Within PBEsol (partly with r2SCAN force constants) + T-matrix and Boltzmann transport, Ga on the Al site in sapphire (alumina) (isotropic average, with 1e20 neutral defects per cm³) (remark: the same calculation in r2SCAN missed its lab check) is found to have a lattice thermal conductivity at 200 K of 54.1 W/(m K), a lattice thermal conductivity at 400 K of 22.5 W/(m K) and a lattice thermal conductivity at 600 K of 14.8 W/(m K).

F on O's site in monoclinic HfO2 [P21/c] (threefold O site, charge -1, no free-carrier scattering, 1e20 defects/cm³, averaged over directions) was studied in r2SCAN + T-matrix and Boltzmann transport (remark: this method missed its lab check on dopants that give free carriers; the defect's scattering is probably a little low; the change in the bonds probably reaches beyond the atoms calculated; the host's anharmonic force constants fit less well than usual; sensitive to a small gap between the defect's levels), where its lattice thermal conductivity at 200 K equals 16.8 W/(m K), its lattice thermal conductivity at 400 K equals 8.50 W/(m K) and its lattice thermal conductivity at 600 K equals 5.89 W/(m K).

Within HSE06 (partly with r2SCAN force constants) + T-matrix and Boltzmann transport, an interstitial H atom in germanium-I (charge state -1, free-carrier scattering neglected, defect concentration 1 × 10²⁰ cm⁻³) (remark: the same calculation in r2SCAN missed its lab check on dopants that give free carriers; from a small supercell, whose images affect the defect strongly) is found to have a lattice thermal conductivity at 200 K of 68.9 W/(m K), a lattice thermal conductivity at 400 K of 36.7 W/(m K) and a lattice thermal conductivity at 600 K of 25.1 W/(m K).

Substitutional Zr in C (carbon) [Fd-3m] (electrically neutral, 1x10^20 defects/cc) was studied in r2SCAN + T-matrix and Boltzmann transport (remark: this method missed its lab check), where its lattice thermal conductivity at 200 K equals 645 W/(m K), its lattice thermal conductivity at 400 K equals 372 W/(m K) and its lattice thermal conductivity at 600 K equals 339 W/(m K).

An interstitial Zn atom in cubic indium oxide (charge state +2, free-carrier scattering neglected, defect concentration 1 × 10²⁰ cm⁻³) was studied in HSE06 (partly with r2SCAN force constants) + T-matrix and Boltzmann transport (remark: the same calculation in r2SCAN missed its lab check on dopants that give free carriers; the defect's scattering is probably a little low), where its lattice thermal conductivity at 200 K equals 12.8 W/(m K), its lattice thermal conductivity at 400 K equals 6.99 W/(m K) and its lattice thermal conductivity at 600 K equals 5.11 W/(m K).

Within HSE06 (partly with r2SCAN force constants) + T-matrix and Boltzmann transport, Ga on the In site in zincblende indium phosphide (electrically neutral, 1x10^20 defects/cc) (remark: the same calculation in r2SCAN missed its lab check) is found to have a lattice thermal conductivity at 200 K of 65.5 W/(m K), a lattice thermal conductivity at 400 K of 33.7 W/(m K) and a lattice thermal conductivity at 600 K of 21.8 W/(m K).

Within PBEsol (partly with r2SCAN force constants) + T-matrix and Boltzmann transport, Ni on the Si site in zincblende Ge0.5Si0.5 (ordered structure, neutral charge state, defect concentration 1×10²⁰ cm⁻³) (remark: the same calculation in r2SCAN missed its lab check; rough, as its electronic state depends on the k-points; the real, disordered material conducts heat much less well; the force constants are rough; sensitive to a small gap between the defect's levels) is found to have a lattice thermal conductivity at 200 K of 28.1 W/(m K), a lattice thermal conductivity at 400 K of 19.6 W/(m K) and a lattice thermal conductivity at 600 K of 15.6 W/(m K).

Zr on the C site in 4H-silicon carbide (off-center Zr_C at the k site of the 4H polytype, q = +1, 1 unpaired electron, 1×10²⁰ defects cm⁻³, without phonon-carrier scattering, isotropic average) was studied in HSE06 (partly with r2SCAN force constants) + T-matrix and Boltzmann transport (remark: the same calculation in r2SCAN missed its lab check on dopants that give free carriers; the defect's scattering is probably a little low; leaves out scattering by the defect's spin or reorientation; from a small supercell, whose images affect the defect strongly), where its lattice thermal conductivity at 200 K equals 226 W/(m K), its lattice thermal conductivity at 400 K equals 106 W/(m K) and its lattice thermal conductivity at 600 K equals 74.8 W/(m K).

B on Al's site in zinc-blende AlAs [F-43m] (neutral, 1e20 defects/cm³) was studied in r2SCAN + T-matrix and Boltzmann transport (remark: this method missed its lab check), where its lattice thermal conductivity at 200 K equals 83.1 W/(m K), its lattice thermal conductivity at 400 K equals 43.9 W/(m K) and its lattice thermal conductivity at 600 K equals 29.7 W/(m K).

Within HSE06 (partly with r2SCAN force constants) + T-matrix and Boltzmann transport, an interstitial W atom in ZB gallium arsenide (electrically neutral, 1x10^20 defects/cc) (remark: the same calculation in r2SCAN missed its lab check; from a small supercell, whose images affect the defect strongly) is found to have a lattice thermal conductivity at 200 K of 25.1 W/(m K), a lattice thermal conductivity at 400 K of 15.5 W/(m K) and a lattice thermal conductivity at 600 K of 11.5 W/(m K).

Mn on the Al site in w-aluminum nitride (q = -1, S = 5/2, n_def = 1×10²⁰ cm⁻³, without phonon–carrier scattering, orientational average) was studied in r2SCAN + T-matrix and Boltzmann transport (remark: this method missed its lab check on dopants that give free carriers; the defect's scattering is probably a little low; leaves out scattering by the defect's spin or reorientation), where its lattice thermal conductivity at 200 K equals 267 W/(m K), its lattice thermal conductivity at 400 K equals 129 W/(m K) and its lattice thermal conductivity at 600 K equals 88.9 W/(m K).

In on the Al site in B3 aluminum phosphide (electrically neutral, 1x10^20 defects/cc) was studied in HSE06 (partly with r2SCAN force constants) + T-matrix and Boltzmann transport (remark: the same calculation in r2SCAN missed its lab check), where its lattice thermal conductivity at 200 K equals 64.9 W/(m K), its lattice thermal conductivity at 400 K equals 37.4 W/(m K) and its lattice thermal conductivity at 600 K equals 26.4 W/(m K).

Within r2SCAN + T-matrix and Boltzmann transport, Zr on Ga's site in β-Ga2O3 [C2/m] (octahedral Ga site, charge +1, no free-carrier scattering, 1e20 defects/cm³, averaged over directions) (remark: this method missed its lab check on dopants that give free carriers; the defect's scattering is probably a little low) is found to have a lattice thermal conductivity at 200 K of 25.2 W/(m K), a lattice thermal conductivity at 400 K of 12.0 W/(m K) and a lattice thermal conductivity at 600 K of 7.98 W/(m K).

Within r2SCAN + T-matrix and Boltzmann transport, an interstitial P atom in cubic boron arsenide [F-43m] (charge state -1, free-carrier scattering neglected, defect concentration 1 × 10²⁰ cm⁻³) (remark: this method missed its lab check on dopants that give free carriers) is found to have a lattice thermal conductivity at 200 K of 183 W/(m K), a lattice thermal conductivity at 400 K of 104 W/(m K) and a lattice thermal conductivity at 600 K of 81.3 W/(m K).

Substitutional Ta in diamond cubic silicon (defect charge +1, Ta in a relaxed off-site position, scattering by free carriers excluded, 1e20 defects per cm³) was studied in PBEsol (partly with r2SCAN force constants) + T-matrix and Boltzmann transport (remark: the same calculation in r2SCAN missed its lab check on dopants that give free carriers; from a small supercell, whose images affect the defect strongly), where its lattice thermal conductivity at 200 K equals 53.4 W/(m K), its lattice thermal conductivity at 400 K equals 32.7 W/(m K) and its lattice thermal conductivity at 600 K equals 24.5 W/(m K).

Si on Ge's site in rutile GeO2 [P42/mnm] (neutral, 1e20 defects/cm³, averaged over directions) was studied in r2SCAN + T-matrix and Boltzmann transport (remark: this method missed its lab check), where its lattice thermal conductivity at 200 K equals 85.0 W/(m K), its lattice thermal conductivity at 400 K equals 35.0 W/(m K) and its lattice thermal conductivity at 600 K equals 22.2 W/(m K).